First-principles data

DFT-LDA run on CoGa2S4 (cobalt thiogallate) [No. 164] finished: net moment = 0.14 μB/atom
DD-RSH-CAM run on ordered MgSn0.5Si0.5As2 [No. 82], biaxially strained by -2% in the (100) plane finished: onset of strong absorption (10 per μm) = 2.442 eV, reflectance at 589 nm = 32.42 %, refractive index at 589 nm = 3.641, extinction coefficient at 589 nm = 0.117, refractive index at 193 nm = 1.676, extinction coefficient at 193 nm = 2.428
WC run on Co3Pt5 [No. 25] (remark: doubtful: it includes the strain energy of another functional's geometry) finished: energy of formation = 0.03 eV/atom
GW (G0W0 from HSE06) run on ilmenite cadmium metastannate, uniaxial strain ε = +2.4% along [1-100] finished: calculated band gap = 2.99 eV; vs experimental value: unstrained CdSnO3 (ilmenite, R-3): band gap 3.07 eV
r2SCAN meta-GGA run on ordered BeHg0.5Zn0.5Te0.5Se1.5 [No. 8], biaxially strained by -1.6% in the (001) plane finished: lattice constant a = 27.19 Å, lattice constant b = 3.914 Å, lattice constant c = 6.951 Å, density = 5.989 g/cm³, mean distance to the nearest neighbour = 2.367 Å, shortest distance from Be to its first shell of neighbours = 2.224 Å
DFT (PBEsol) run on BeMgO2 [No. 122] finished: volume = 9.1 Å³/atom
DFT (PBEsol) run on NaCl-type indium phosphide, under an applied pressure of 1 GPa finished: density of states within about 0.2 eV of the Fermi level = 0.523 states/eV per atom, mean Fermi velocity = 7.578 10⁵ m/s, shear modulus (Hill average) = 39.93 GPa, Young's modulus (Hill average) = 104.4 GPa, elastic constant C11 = 180.6 GPa, elastic constant C12 = 44.72 GPa; vs experimental value: InP (F-43m) at ambient pressure: shear modulus 33 GPa, Young's modulus 86 GPa
DFT-LDA run on TaPt [No. 221] (remark: without LO-TO splitting) finished: top optical phonon = 39 cm-1